DFT results

We ran r²SCAN + Boltzmann transport with electron-phonon scattering on rocksalt SnAs (remark: this method missed its lab check; the phonons aren't converged) and found that its phonon-limited resistivity at 295 K is 9.48 μΩ cm and its electron mean free path at 295 K, as ρλ over the phonon-limited resistivity is 10.2 nm.
We ran r²SCAN + SOC + Boltzmann transport on L12 ScRh3 (remark: the same calculation in r2SCAN missed its lab check) and found that its phonon-limited resistivity at 295 K is 15.3 μΩ cm, its phonon-limited resistivity at 373 K is 19.4 μΩ cm and its phonon-limited resistivity at 673 K is 34.3 μΩ cm.
We ran RPBE + Boltzmann transport with electron-phonon scattering on β-MoGe2 (I4/mmm) (remark: the same calculation in r2SCAN missed its lab check) and found that its phonon-limited resistivity at 295 K (along a) is 59.1 μΩ cm, its phonon-limited resistivity at 295 K (along c) is 23.6 μΩ cm, its phonon-limited resistivity at 295 K (from the conductivity's mean over directions) is 39.4 μΩ cm and its electron mean free path at 295 K, as ρλ over the phonon-limited resistivity is 8.80 nm.
When rock-salt LaTe (Fm-3m) is calculated with r²SCAN + Boltzmann transport with electron-phonon scattering (remark: this method missed its lab check; without dispersion, so weakly bound layers or chains may lie too far apart), the phonon-limited resistivity at 295 K is 28.6 μΩ cm and the electron mean free path at 295 K, as ρλ over the phonon-limited resistivity is 4.93 nm.
When B2 ScAl (Pm-3m) is calculated with RPBE + Boltzmann transport with electron-phonon scattering (remark: the same calculation in r2SCAN missed its lab check), the phonon-limited resistivity at 295 K is 16.8 μΩ cm and the electron mean free path at 295 K, as ρλ over the phonon-limited resistivity is 11.6 nm.
When L12 TiPt3 is calculated with PBEsol + Boltzmann transport with electron-phonon scattering (remark: the same calculation in r2SCAN missed its lab check), the phonon-limited resistivity at 295 K is 13.6 μΩ cm and the electron mean free path at 295 K, as ρλ over the phonon-limited resistivity is 23.9 nm.
We ran r²SCAN + Boltzmann transport with electron-phonon scattering on D022 Al3Hf (remark: this method missed its lab check) and found that its phonon-limited resistivity at 295 K (along a) is 9.09 μΩ cm, its phonon-limited resistivity at 295 K (along c) is 9.86 μΩ cm, its phonon-limited resistivity at 295 K (from the conductivity's mean over directions) is 9.34 μΩ cm and its electron mean free path at 295 K, as ρλ over the phonon-limited resistivity is 16.3 nm.
When NiAs-type CuSn (P63/mmc, #194) is calculated with PBEsol + Boltzmann transport with electron-phonon scattering (remark: the same calculation in r2SCAN missed its lab check), the phonon-limited resistivity at 295 K (along a) is 4.91 μΩ cm, the phonon-limited resistivity at 295 K (along c) is 6.58 μΩ cm, the phonon-limited resistivity at 295 K (from the conductivity's mean over directions) is 5.36 μΩ cm and the electron mean free path at 295 K, as ρλ over the phonon-limited resistivity is 16.6 nm.
We ran PBEsol + Boltzmann transport on beta-brass (CuZn) (remark: the same calculation in r2SCAN missed its lab check) and found that its phonon-limited resistivity at 295 K is 4.16 μΩ cm, its phonon-limited resistivity at 373 K is 5.32 μΩ cm and its phonon-limited resistivity at 673 K is 9.72 μΩ cm.
We ran PBEsol + Boltzmann transport on Nb2B3 (Cmcm) (remark: the same calculation in r2SCAN missed its lab check) and found that its phonon-limited resistivity at 295 K (along a) is 10.9 μΩ cm, its phonon-limited resistivity at 295 K (along b) is 14.5 μΩ cm, its phonon-limited resistivity at 295 K (along c) is 7.89 μΩ cm and its phonon-limited resistivity at 295 K (averaged over directions) is 10.4 μΩ cm.
We ran PBEsol + Boltzmann transport with electron-phonon scattering on D022 VNi3 (remark: the same calculation in r2SCAN missed its lab check) and found that its phonon-limited resistivity at 295 K (along a) is 13.9 μΩ cm, its phonon-limited resistivity at 295 K (along c) is 13.3 μΩ cm, its phonon-limited resistivity at 295 K (from the conductivity's mean over directions) is 13.7 μΩ cm and its electron mean free path at 295 K, as ρλ over the phonon-limited resistivity is 8.47 nm.
We ran RPBE + Boltzmann transport with electron-phonon scattering on γ-ZrH (remark: the same calculation in r2SCAN missed its lab check) and found that its phonon-limited resistivity at 295 K (along a) is 37.5 μΩ cm, its phonon-limited resistivity at 295 K (along c) is 16.8 μΩ cm, its phonon-limited resistivity at 295 K (from the conductivity's mean over directions) is 26.6 μΩ cm and its electron mean free path at 295 K, as ρλ over the phonon-limited resistivity is 5.01 nm.
We ran r²SCAN + Boltzmann transport with electron-phonon scattering on L11 PtCu (remark: this method missed its lab check) and found that its phonon-limited resistivity at 295 K (along a) is 2.89 μΩ cm, its phonon-limited resistivity at 295 K (along c) is 4.68 μΩ cm, its phonon-limited resistivity at 295 K (from the conductivity's mean over directions) is 3.31 μΩ cm and its electron mean free path at 295 K, as ρλ over the phonon-limited resistivity is 26.3 nm.
When cubic Laves phase Al2La (Fd-3m) is calculated with r²SCAN + SOC + Boltzmann transport (remark: the same calculation in r2SCAN missed its lab check; the mean free path is too short for Boltzmann transport to be reliable), the phonon-limited resistivity at 295 K is 52.1 μΩ cm, the phonon-limited resistivity at 373 K is 66.8 μΩ cm and the phonon-limited resistivity at 673 K is 115 μΩ cm.
We ran r²SCAN + SOC + Boltzmann transport on rocksalt NbC (Fm-3m, #225) (remark: the same calculation in r2SCAN missed its lab check; the mean free path is too short for Boltzmann transport to be reliable) and found that its phonon-limited resistivity at 295 K is 24.7 μΩ cm, its phonon-limited resistivity at 373 K is 32.2 μΩ cm and its phonon-limited resistivity at 673 K is 59.2 μΩ cm.
We ran r²SCAN + SOC + Boltzmann transport on CrB-type ZrAl (Cmcm, #63) (remark: the same calculation in r2SCAN missed its lab check) and found that its phonon-limited resistivity at 295 K (along a) is 18.1 μΩ cm, its phonon-limited resistivity at 295 K (along b) is 46.4 μΩ cm, its phonon-limited resistivity at 295 K (along c) is 39.9 μΩ cm and its phonon-limited resistivity at 295 K (averaged over directions) is 29.4 μΩ cm.
When Li2AgSn (F-43m, #216) is calculated with PBEsol + Boltzmann transport with electron-phonon scattering (remark: the same calculation in r2SCAN missed its lab check), the phonon-limited resistivity at 295 K is 8.43 μΩ cm and the electron mean free path at 295 K, as ρλ over the phonon-limited resistivity is 14.2 nm.
When CuAu I is calculated with RPBE + Boltzmann transport with electron-phonon scattering (remark: the same calculation in r2SCAN missed its lab check; the lattice has imaginary phonons at 295 K in one or more functionals), the phonon-limited resistivity at 295 K (along a) is 3.30 μΩ cm, the phonon-limited resistivity at 295 K (along c) is 3.56 μΩ cm, the phonon-limited resistivity at 295 K (from the conductivity's mean over directions) is 3.39 μΩ cm and the electron mean free path at 295 K, as ρλ over the phonon-limited resistivity is 24.6 nm.
We ran r²SCAN + Boltzmann transport on rock-salt TaC (Fm-3m) (remark: this method missed its lab check; the phonons aren't converged; the mean free path is too short for Boltzmann transport to be reliable) and found that its phonon-limited resistivity at 295 K is 21.0 μΩ cm, its phonon-limited resistivity at 373 K is 27.2 μΩ cm and its phonon-limited resistivity at 673 K is 48.9 μΩ cm.
We ran PBEsol + Boltzmann transport on Ni3Si (Pm-3m) (remark: the same calculation in r2SCAN missed its lab check) and found that its phonon-limited resistivity at 295 K is 34.7 μΩ cm, its phonon-limited resistivity at 373 K is 41.0 μΩ cm and its phonon-limited resistivity at 673 K is 56.6 μΩ cm.
We ran r²SCAN + Boltzmann transport with electron-phonon scattering on Nb (remark: the phonons aren't converged) and found that its phonon-limited resistivity at 295 K is 19.6 μΩ cm and its electron mean free path at 295 K, as ρλ over the phonon-limited resistivity is 2.02 nm.
We ran RPBE + Boltzmann transport on Ni2B (I4/mcm, #140) (remark: the same calculation in r2SCAN missed its lab check) and found that its phonon-limited resistivity at 295 K (along a) is 10.9 μΩ cm, its phonon-limited resistivity at 295 K (along c) is 7.25 μΩ cm and its phonon-limited resistivity at 295 K (averaged over directions) is 9.31 μΩ cm.
We ran r²SCAN + Boltzmann transport with electron-phonon scattering on W2CoB2 (Immm, #71) (axes a < b < c) (remark: this method missed its lab check) and found that its phonon-limited resistivity at 295 K (along a) is 17.9 μΩ cm, its phonon-limited resistivity at 295 K (along b) is 13.5 μΩ cm, its phonon-limited resistivity at 295 K (along c) is 24.9 μΩ cm, its phonon-limited resistivity at 295 K (from the conductivity's mean over directions) is 17.7 μΩ cm and its electron mean free path at 295 K, as ρλ over the phonon-limited resistivity is 5.95 nm.
When LiIrAl2 (Fm-3m, #225) is calculated with RPBE + Boltzmann transport with electron-phonon scattering (remark: the same calculation in r2SCAN missed its lab check), the phonon-limited resistivity at 295 K is 10.4 μΩ cm and the electron mean free path at 295 K, as ρλ over the phonon-limited resistivity is 8.35 nm.